First-principles data

| compound | symmetry | method | result |
|---|---|---|---|
| CaMg2VF8 | Cmmm | r²SCAN+U | magnetisation 0.23 T |
| Ba4SnSb4 | P42/nmc | r²SCAN+rVV10 | bulk modulus 33 GPa |
| CaSiP2 | I-42d | r²SCAN with spin–orbit coupling | valence spin splitting 0.00 meV; conduction spin splitting 3 meV |
| AuRhTe4 | P2/m | r²SCAN+rVV10 | states at the Fermi level 0.22 per eV per atom |